Computed values

formula & system & theory & remark & result \\
\hline
SiCl4* → SiCl3* + Cl* step on Ni/Si-terminated NiSi(111) carrying 0.6 preadsorbed 1,4-diisopropyl-1,4-diazabutadiene (iPr-dad) ligands per nm² & 1.54 nm² cell, iPr-dad: 1,4-diisopropyl-1,4-diazabutadiene & optB88-vdW//rev-vdW-DF2 & the same calculation in rev-vdW-DF2 missed its lab check on clean surfaces' barriers; the saddle is mainly another motion than the bond's breaking & activation barrier relative to the adsorbed reactant 0.39 eV; Ea,app (from the gas-phase reactant) -0.27 eV \\
BH-covered Rh(100) & 1.16 nm² cell & rev-vdW-DF2 & - & surface work function at 7.7 adsorbates/nm² 5.56 eV; average Bader charge per adsorbate at a coverage of 7.7 nm⁻² 0.13 e; surface work function at 10.3 adsorbates/nm² 5.72 eV; average Bader charge per adsorbate at a coverage of 10.3 nm⁻² 0.16 e; surface work function at 13.8 adsorbates/nm² 6.11 eV; average Bader charge per adsorbate at a coverage of 13.8 nm⁻² 0.18 e \\
diamond-cubic germanium & substitutional Cd atom (Cd_Ge), at the measured lattice, charge 0, spin 1, about C3v symmetry, nucleus: Ge with 4 Ge at 2.45 Å, 6.12 Å from the atom with the most spin, mean of 6 alike & PBEsol on HSE06 geometries & probably depends on the cell's size; sensitive to the k-mesh; the isotropic part lacks core polarization & isotropic ⁷³Ge hyperfine constant -0.41 MHz; ⁷³Ge dipolar hyperfine constant T (A∥ = a_iso + 2T) -0.54 MHz \\
heavily Nb-doped In2O3 (Ia-3) with 1.56% substitution on the In sublattice (4.8×10²⁰ cm⁻³) & periodic array of neutral dopants, site beside 6 O, at the undoped r2SCAN lattice, site symmetry 2, no spin-orbit coupling & TASK on r²SCAN geometries & not checked against measurements & band center of the lowest Nb d-derived CB state above the valence-band maximum 3.96 eV; low-energy edge of the lowest niobium d level in the conduction band above the valence-band edge 3.84 eV; top of the lowest resonant Nb d band in the CB, measured from the VBM 4.13 eV; occupation of the lowest conduction-band Nb d level 1 %; share on Nb of the lowest Nb d level in the conduction band 58 % \\
transition state in the aqueous cleavage of the Si-O bond of Si(CH3)2(OH)-OSi(OH)3 (a cluster model of a low-k organosilicate) by HF with H3O⁺ & 3 further explicit waters, etchant at 1 mol/L, its parts already together, direct path with no adduct; at this point: Si-F forms, Si-O breaks and 3 H transfers & B3LYP-D4/C-PCM & - & magnitude of the unstable-mode frequency 352 cm^-1 \\
amorphous 4:1:1 indium-gallium-zinc oxide & O atom (bonded to 3 In and 1 Zn; 2.87 Å from the defect) at an O vacancy holding one H (charge +1; as H on metal; the missing O was bonded to 4 In; nearest metals In at 2.1 Å, In at 2.2 Å, In at 2.3 Å, In at 2.8 Å and In at 3.8 Å) & LAK on r²SCAN geometries & such values missed their lab check; a learned potential made the glass & ¹⁷O quadrupole coupling C_Q (eQV_zz/h) 2.73 MHz \\
the reaction HCHO* → CH2* + O* on Ir(111) precovered with 2.9 PF3 per nm² & 1.03 nm² cell & RPBE//rev-vdW-DF2 & any barrier to entering the layer is left out & Ea,app (from the gas-phase reactant) 0.85 eV \\
La-doped wurtzite Zn0.67Mg0.33O with La on 4.17% of cation sites and charge-compensating vacancies on 2.08% of cation sites & stress-free, one quasi-random Zn29Mg16La2O48 cell & hybrid DFT (HSE06) & not checked against measurements & thickness coupling coefficient kt² 12.9 % \\
gaseous CuH(acac) & name: (acetylacetonato)hydridocopper & G0W0@ωB97X-D3(BJ)//ωB97X-D3(BJ) & not checked against measurements & EB of occupied level 31 (numbered from the HOMO, degenerate levels grouped) 19.6 eV; EB of occupied level 32 (numbered from the HOMO, degenerate levels grouped) 22.8 eV; EB of occupied level 33 (numbered from the HOMO, degenerate levels grouped) 24.2 eV; EB of occupied level 34 (numbered from the HOMO, degenerate levels grouped) 24.9 eV; EB of occupied level 35 (numbered from the HOMO, degenerate levels grouped) 31.8 eV \\
the reaction TiCl4* + SiI3* → TiCl3* + SiClI3* on Si/Ti-terminated Ti5Si3(0001) & - & RPBE//rev-vdW-DF2 & this method puts whole depositions too far uphill; the program warned about an electronic state; an adsorbed state has a lower form, perhaps behind a barrier; a pose with a barely broken bond is lower & ΔEr (each adsorbed species calculated separately) 1.04 eV \\
amorphous 1:3:6 indium-gallium-zinc oxide & Zn atom (bonded to 4 O at 1.93 to 2.00 Å), defect-free, quenched sample 5 & DFT (r2SCAN) & such values missed their lab check; a learned potential made the glass & ⁶⁷Zn C_Q 19.9 MHz; electric field gradient asymmetry parameter 0.35 \\
extra O atom at an interstitial site near the amorphous La2O3/amorphous SiO2 interface & 3.2 Å into the amorphous La2O3 from interface 1, bonded to 4 La + 1 O at charge +2, bonded to 4 La at charge -2 & hybrid DFT (HSE06) & one site in one model; shallow levels aren't counted; includes a wider rearrangement of the stack; the defect moves or rebonds away from this site; its depth differs with its charge & equilibrium trap charge state with EF at Ev of a-La2O3 2 e; q at EF = E_CBM of amorphous La2O3 -2 e \\
silicon interstitial in amorphous Cu50Zr50 & relaxed from the largest voids, mean over sites & DFT (r2SCAN) & this method missed its lab check; a learned potential made the glass; single hops understate the barrier to diffusion & single-hop diffusion barrier, easiest hop 0.90 eV \\
non-crystalline HfO2 layer over a non-crystalline InGa3Zn2O8 underlayer & O atom (bonded to 1 O at 1.46 Å and 3 Hf at 2.11 to 2.28 Å; 3.6 Å from the defect's centre; 3.8 Å into the amorphous HfO2 from the interface) at an O vacancy with added 2 F (charge +2; 1.5 Å into the amorphous HfO2 from the interface) in a stack & hybrid DFT (HSE06) & one small model of the interface; includes a wider rearrangement of the stack & IAO atomic charge of oxygen in the electronic ground state -0.38 e \\
aqueous Ge(SiH3)2(OH)-SiH3 + NH2O⁻ reaction (Ge–Si cleavage, SiGe cluster model) & 3 further explicit waters, etchant at 1 mol/L, associative path & ωB97M-V/SMD//B3LYP-D4 & this method missed its lab check; the change with temperature is unreliable; ωB97M-V's barriers for Ge and SiGe are far above those from measured etch rates & activation free energy at 80 °C (largest rise from the reactants or any earlier minimum) 94.9 kJ mol⁻¹; log10 of the pseudo-first-order Eyring rate constant per bond in s⁻¹ at 80 °C and 1 mol/L etchant -1.2 \\
O-vacancy defect near the interface of an amorphous Y2O3 film on amorphous SiO2 & 1.3 Å into the amorphous Y2O3 from interface 1, total charge 0, reaction: among the atoms of the O vacancy + H2, a step that breaks Y-O, Y-H, Y-O and Y-H and forms Y-H, Y-O, Y-H and Y-H & RPBE + transition-state theory with a kT/h prefactor & one path at one site in one model; a more direct path may be much lower; an end point may not be fully relaxed; more than one step, with one saddle converged; the path dips below its end; not checked against measurements & base-10 logarithm of the reverse rate constant (s⁻¹) including zero-point energy at 125 °C -1.0; base-10 logarithm of the reverse rate constant (s⁻¹) including zero-point energy at 400 °C 4.9 \\